Simulation summary

* YGaI4 (C2/m): r²SCAN+rVV10 (remark: doubtful) electron band mass 0.88 m_e
* HgCu2SiS2Se2 (Fmm2, No. 42): r²SCAN+SOC electron band mass 0.14 m_e
* LaTlI (P-3m1): LDA electron band mass 0.79 m_e
* BaCs2I4 (C2/m, No. 12): LAK electron band mass 0.64 m_e